Simulation summary

[r2SCAN+SOC] Rh2W [P2_1/m]: density of states within about 0.4 eV of the Fermi level = 0.683 states/eV per atom
[WC] PbCdAsP [Cc], (010)-oriented surface, 4.3 Å thick film: ionization energy = 5.16 eV
[DFT-PBEsol] SrCaO4 [C2/m]: formation energy = -1.99 eV per atom
[HISS+SOC] HgBi2 [P-3m1], (10-10) surface, 11.7 Å film (remark: doubtful: it includes the strain energy of another functional's geometry): surface energy = 0.29 J/m²
[DFT (r2SCAN)] cubic diamond (C), substitutional chlorine impurity (Cl_C), 1 out of 54: lattice constant a = 3.611 Å, mean distance from the doped site to its 4 nearest neighbours = 1.893 Å, change in volume per atom = 4.037 %
[DFT (r2SCAN)] LaRhGeO [P4/nmm], (100) surface, 8.2 Å film: mean distance to the nearest neighbour = 2.345 Å, distance between the film's outermost nuclei = 6.337 Å, shortest distance between two atoms = 2.288 Å
[hybrid DFT (HSE06)] SnFr2I4 [I4/mmm], (100)-oriented surface, 12.3 Å thick film: mean distance to the nearest neighbour = 3.314 Å, distance between the film's outermost nuclei = 9.570 Å, shortest distance between two atoms = 2.951 Å
[DFT (LDA)] monoclinic As2Te3, lead on the tellurium site (Pb_Te) (site 3 of 3), 1 out of 18 (remark: doubtful: it includes the strain energy of another functional's geometry): substitution energy = 0.88 eV
[PET-MAD-S 1.6 (machine-learned potential)] WCs2OCl5 [I4mm]: elastic constant C44 = 8.11 GPa, highest zone-centre vibration of the computed cell = 983.6 cm⁻¹, Poisson's ratio (Hill average) = 0.254, longitudinal speed of sound in a polycrystal = 2.218 km/s, transverse speed of sound in a polycrystal = 1.274 km/s, elastic Debye temperature = 135.8 K
[r2SCAN+D3(BJ)] AuSe6Br2 [P-1], tellurium on the bromine site (Te_Br), 1 out of 6: substitution energy = 0.78 eV
[PBEsol+DMFT] VMo2TaS8 [Pmm2], Cr substituting for Mo (site 2 of 2), 1 in 4: largest lasting moment of a d shell in the paramagnet = 0.898 μB, largest instantaneous moment of a d shell = 2.118 μB
[WC] ZnCdMg2Te4 [Amm2], copper on the cadmium site (Cu_Cd), 1 out of 4 (remark: doubtful): net spin moment of the cell = 0.122 μB, largest spin moment on one atom = 0.031 μB